Calculated properties

With r2SCAN, we obtain for Au2Al3O6 (space group P-62m) a B0 of 136 GPa. Calculations on rhombohedral As2Ca3Mg2Te2 (space group R-3m, no. 166) with r2SCAN+rVV10 yield a B0 of 49 GPa. Calculations on tetragonal intermetallic YScMg14 (space group P4/mmm, no. 123) with r2SCAN yield a B0 of 42 GPa. With r2SCAN, we obtain for rhombohedral B3LiNaSi (space group R-3m, no. 166) a B0 of 55 GPa. With r2SCAN, we obtain for rhombohedral Ba3W2O9 (barium tungsten oxide) (space group R-3c, no. 167) a B0 of 77 GPa. Calculations on rhombohedral HfO12P3V (space group R-3, no. 148) with r2SCAN yield a B0 of 60 GPa. Calculations on rhombohedral Ca3Sc8Ga3S16 (calcium scandium gallium sulfide) (space group R-3m, no. 166) with r2SCAN+rVV10 yield a B0 of 54 GPa. With LDA, we obtain for LaNiSi2 (space group Cmcm) a B0 of 127 GPa.